Simulation summary

PtTiO4 (I41md), (110) surface plane, 13.8-Å-thick slab by r²SCAN+D3(BJ) => E_surf 1.9 J/m2
HfSbSe4 (C2/m), 2D form, layer count 4 by optB88-vdW => cleavage energy 0.4 J/m2
Ni3Ag6In2 (C2/m) by GGA-PBEsol => density of states N(E) averaged over approximately E_F ± 0.4 eV 0.536 states/eV per atom
Cd3MgSe4 (P3m1), neutral cadmium vacancy (site 2 of 3), 32-atom host supercell, chemical potentials taken from the elemental phases by mBEEF (remark: doubtful: it includes the strain energy of another functional's geometry) => formation energy 3.7 eV
ScYO3 (Pnma), cobalt-for-scandium substitution, on 1 of 8 sublattice sites by r²SCAN => substitution energy E_sub 6.7 eV
NiTaSi (P-62m), arsenic-for-silicon substitution (next to 3 Ni and 6 Ta), doped with 16.7% arsenic by PBEsol+DMFT => highest long-lived on-site d-electron moment in the paramagnetic (PM) phase 0.063 μ_B, largest instantaneous d-electron local moment 1.016 μ_B
Ti2Se3 (P21/m) by DFT-LDA => density of states N(E) averaged over approximately E_F ± 0.2 eV 0.584 states/eV per atom
PdSrP (P213), (001) surface plane, 12.7-Å-thick slab by r²SCAN => mean distance to the closest neighbouring atom 2.556 Å, separation of the film's two opposite outermost atomic planes 11.80 Å, minimum distance between any two atoms 2.257 Å
Al4RhEuSi2 (P4/mmm), ruthenium-for-rhodium substitution, on 1 of 4 sublattice sites by GGA-PBEsol => length of lattice vector a 4.139 Å, lattice parameter c 8.223 Å, average distance from the impurity site to the 8 nearest atoms 2.480 Å, volumetric strain based on volume per atom 0.106 %
Zr3Ta5C8 (Cm), neutral Ta vacancy (site 2 of 5), 48-atom cell by r²SCAN => mean radial shift ⟨Δr⟩ of the defect's first neighbours (negative if inward) 0.085 Å, maximum change in position of a host atom 0.106 Å
vacancy-ordered double perovskite TiRb2Br6, antimony-for-titanium substitution, on 1 of 4 sublattice sites by GGA-PBEsol => net magnetic moment of the simulation cell (spin only) 0.946 μ_B, largest local magnetic moment (spin contribution) 0.162 μ_B
BeOsSi (I4mm) by HSE => calculated band gap 1.2 eV
MgSc2Pd3 (P4/mmm) by PBEsol+DMFT => highest long-lived on-site d-electron moment in the paramagnetic (PM) phase 0.017 μ_B, largest instantaneous d-electron local moment 0.737 μ_B, mass enhancement factor 1.006
SnGe3RuP4 (P1) by PET-OMat-S (machine-learned potential) => volume per atom 20 Å^3/atom
Sc2O2ClBr (Pmm2) by rVV10 (remark: doubtful) => electron band mass 1.75 m_0
Co3PtIr2 (P4/mmm) by GGA-PBEsol => incompressibility 284 GPa